First-principles data

| Formula | Space group | System | Method | Remark | Surface energy per unit area [J m-2] |
|---|---|---|---|---|---|
| hexagonal Ni2AsSb | #187 | (11-20) face, slab thickness = 9.4 Å | DFT-PBE | doubtful: it includes the strain energy of another functional's geometry | 0.88 |